Simulation summary

Compound; Space group; System; Theory; Remark; Result
Zr2Nb2Pd; I4/mmm; -; PBEsol; without LO-TO splitting; highest zone-center phonon frequency 227 cm-1
monoclinic BGa₂InN₃P; Cm, no. 8; -; optB86b-vdW; doubtful: it includes the strain energy of another functional's geometry; formation energy -0.21 eV/atom
hexagonal BGaInP₃; P6₃mc, no. 186; -3% biaxial strain in the (0001) plane, other dimensions held; PET-OMAD-S (machine-learned potential); -; lowest optical phonon at the zone centre (negative if imaginary) 34.39 cm⁻¹
cubic Cl₆LiRb₂Y; Fm-3m, no. 225; -; PBEsol; -; lowest optical phonon at the zone centre (negative if imaginary) -35.41 cm⁻¹